With DFT-PBEsol, we obtain for a freestanding [2-1-10]-oriented nanowire, 1.27 nm in diameter, of hexagonal Co in P63/mmc, No. 194 (30 atoms per unit cell, T = 300 K, transport along the wire axis) (remark: not checked against measurements; a lower magnetic state may have been missed; the k-mesh may miscount a channel) a ballistic conductance (Fermi level shifted by -0.2 eV) of 19.3 G₀, a ballistic conductance (Fermi level shifted by -0.1 eV) of 20.6 G₀, a ballistic conductance (Fermi level shifted by +0.1 eV) of 22.0 G₀ and a ballistic conductance (Fermi level shifted by +0.2 eV) of 22.7 G₀.
With harmonic transition-state theory on optB88-vdW//rev-vdW-DF2, we obtain for the surface reaction CHCHCHCHC(a) → CCHCHCHC(a) + H(a) on the Si termination of hexagonal MoSi2(10-11) (remark: the same calculation in rev-vdW-DF2 missed its lab check on barriers) a log10 of the forward rate constant in s⁻¹ (200 °C) of -4.8, a log10 of the forward rate constant in s⁻¹ (300 °C) of -1.6, a log10 of the forward rate constant in s⁻¹ (400 °C) of 0.7 and a log10 of the backward rate constant in s⁻¹ (300 °C, per site at unit coverages) of -0.8.
Calculations on a Sc-for-Ga substitution in rhombohedral ZnInGaO4 in R3m, No. 160 (ordered structure, neutral charge state, defect concentration 1×10²⁰ cm⁻³) with HSE06 (partly with r2SCAN force constants) + T-matrix and Boltzmann transport (remark: the same calculation in r2SCAN missed its lab check; the real, disordered material conducts heat much less well) yield a mean phonon-defect scattering rate (0.5 THz) of 0.0016 ns⁻¹, a mean phonon-defect scattering rate (1 THz) of 0.025 ns⁻¹, a mean phonon-defect scattering rate (1.5 THz) of 0.13 ns⁻¹, a mean phonon-defect scattering rate (2 THz) of 0.46 ns⁻¹, a mean phonon-defect scattering rate (3 THz) of 11 ns⁻¹ and a mean phonon-defect scattering rate (4 THz) of 4.2 ns⁻¹.
Calculations on orthorhombic antipolar Hf0.5Zr0.5O2 (space group No. 61, Pbca) containing scandium on 12.5% and tantalum on 12.5% of its cation sites (zero pressure, one Hf12Zr12Sc4Ta4O64 SQS) with DFT-PBEsol (remark: not checked against measurements) yield a calculated band gap (counting any defect levels) of 3.55 eV.
With r2SCAN-D4//ωB97X-D3(BJ), we obtain for the gas-phase dissociative ionization e⁻ + AlCl(OH)2 → Al(OH)2⁺ + Cl + 2 e⁻ (remark: not checked against measurements; a structure keeps a stray imaginary mode) a thermochemical threshold energy at 0 K of 12.42 eV.
Calculations on the reaction Al* + 3 HCl(g) + pyridine(g) → Al vacancy holding 3 H + AlCl3(py)(g) (py = pyridine) at a top Al atom (originally bonded to 3 O) on clean (0001)-oriented α-Al2O3 slab (surface unit cell of 1.37 nm²) with rev-vdW-DF2//r2SCAN+rVV10 (remark: not checked against measurements) yield an overall reaction energy per atom removed of -2.91 eV.
Calculations on GaN in the NaCl (B1) structure containing 33.3% dysprosium on the metal sites (zero pressure, one Ga32Dy16N48 SQS) with r2SCAN+rVV10 (remark: the same calculation in HSE06 missed its lab check; 4f levels left out) yield a calculated band gap (counting any defect levels) of 1.64 eV.
With ωB97X-D3(BJ), we obtain for the product complex for the gas-phase ligand-exchange reaction MoO2Cl2 + Si2H6 → MoH(O)2Cl + SiH3SiH2Cl (multiplicity: singlet) a Mo-Cl distance (bond that the reaction breaks) of 2.95 Å, a Mo-Cl Mayer bond order (bond that the reaction breaks) of 0.24, a Si-H distance (bond that the reaction breaks) of 4.00 Å, a Si-H Mayer bond order (bond that the reaction breaks) of 0.00, a Mo-H distance (bond that the reaction forms) of 1.70 Å and a Mo-H Mayer bond order (bond that the reaction forms) of 0.94.